Computed values

According to r²SCAN+rVV10, LaAgMoWO8 (I-4) (remark: doubtful: it includes the strain energy of another functional's geometry) has a heat of formation of -2.46 eV per atom. At the GGA-PBEsol level, a slab cut parallel to the (11-20) plane of SrCu3 (about 10 Å thick, with Au for the outermost Cu) (remark: doubtful) shows an electronic DOS in a window of about ±0.2 eV centered on the Fermi energy of 0.432 states/eV per atom. According to GGA-PBEsol, the RbSrSb(100) surface (P4/nmm, No. 129) (11.2 Å film) has an E_surf of 0.37 J/m^2. At the HISS level, a slab cut parallel to the (010) plane of MnFe3Co (about 8 Å thick (on the ordered crystal's own axes), with Pt for the outermost Mn) shows a magnetic moment per atom of 2.58 Bohr magnetons per atom. At the LDA level, the ordered CuIn0.5Al0.5SSe(100) surface (C2, No. 5) (8.3 Å film) shows an ionization energy of 4.81 eV. According to HSE03, SbAt3 (R-3, No. 148) has a calculated minimum direct band gap of 1.789 eV and a mh* (harmonic average over directions) of 0.706 m₀. According to r²SCAN, Zn_In in InCoF6 (R-3, No. 148) (1 in 4) has an a-axis length of 5.077 Å, a lattice parameter c of 13.81 Å, a mean distance between the dopant and its 6 nearest neighbours of 2.038 Å and a relative change in volume per atom of -1.691 %. According to HSE06, the (100) surface of Cs2OsCl5Br (I4mm) (7.3 Å film) has an electron affinity (EA) of 4.63 eV. At the LDA level, Te_I (site 2 of 3) in ordered ZrI2.5Cl0.5 (Amm2, No. 38) (20% Te) shows a calculated energy of the lowest unoccupied state relative to the highest occupied state of 0.000 eV. According to GGA-PBEsol, a neutral Y-on-Au antisite (site 2 of 2) in YRhAu2 (I-4m2) (32-atom cell) has an electronic DOS in a window of about ±0.4 eV centered on the Fermi energy of 0.427 states/eV per atom. At the r²SCAN level, TiTaIn2 (P4/mmm, No. 123) shows an electronic DOS in a window of about ±0.2 eV centered on the Fermi energy of 0.540 states/eV per atom and a mean magnitude of the group velocity on the Fermi surface of 4.194 10⁵ m/s. At the HSE06 level, Va_Zr^{0} (site 2 of 3) in Zr6NbMoC8 (C2/m, No. 12) (48-atom cell) shows an electronic DOS in a window of about ±0.4 eV centered on the Fermi energy of 0.226 states/eV per atom. According to GGA-PBEsol, Hf2CoN2 (I4/mmm, No. 139) has an electronic DOS in a window of about ±0.2 eV centered on the Fermi energy of 0.355 states/eV per atom, a G_VRH of 159.2 GPa, an E_VRH of 398.4 GPa, an elastic stiffness coefficient c11 of 483.1 GPa, an elastic stiffness coefficient c12 of 188.7 GPa and an elastic stiffness coefficient c13 of 126.7 GPa. According to r²SCAN, the ordered Cd0.2Hg0.8S0.2Te0.8(100) surface (Imm2, No. 44) (6.8 Å film) has an E_surf of 0.20 J/m^2. According to HSE06, Ag_Cd in CdZn2Se3 (I-4m2, No. 119) (1 in 5) has a calculated largest Eg near the Fermi energy of 1.746 eV and a calculated energy of the lowest unoccupied state relative to the highest occupied state of 0.000 eV. At the r²SCAN level, Os_Y^{0} in YOs3B2 (P6/mmm, No. 191) (36-atom cell) shows an electronic DOS in a window of about ±0.4 eV centered on the Fermi energy of 0.527 states/eV per atom. At the GGA-PBEsol level, TiAu3Zn2 (P4/mmm, No. 123) shows a lowest optical phonon frequency at Γ (imaginary shown as negative) of 51.85 cm^-1. At the HSE03 level, B_i^{0} in BaAgZn2 (R-3m, No. 166) (32-atom cell) shows an electronic DOS in a window of about ±0.4 eV centered on the Fermi energy of 0.517 states/eV per atom. At the GGA-PBEsol level, Va_Sr^{0} (next to 1 Au, 8 Sn and 5 Sr) in Sr5Au2Sn5 (C2/m, No. 12) (36-atom cell, from the pure elements) shows a formation energy E_f of 2.27 eV. According to GGA-PBEsol, SrCoGa5 (P4/mmm) has an electronic DOS in a window of about ±0.4 eV centered on the Fermi energy of 0.418 states/eV per atom. According to LDA, a sheet of VTe2H (R3m) (3 layers) has a CBM effective mass of 0.62 m₀. According to PET-OMat-S (machine-learned potential), Si_P (site 3 of 3) in B5P3AsSb (R3m, No. 160) (1 in 12) has a substitution energy of 1.03 eV. According to r²SCAN, the LaPtGe2(001) surface (Cmcm, No. 63) (6.6 Å film) has an average distance from each atom to its closest neighbor of 2.659 Å, an extent of the slab's atomic coordinates along the surface normal of 4.684 Å and a shortest interatomic contact of 2.449 Å. At the r²SCAN level, Va_Nb^{0} (site 1 of 3) in Nb3Mo3Al2C4 (P3m1, No. 156) (48-atom cell, from the pure elements) (remark: doubtful: the cells may differ in a second way, such as a distortion that only some of them made, so their differences needn't come from the stated change) shows a formation energy E_f of 3.35 eV.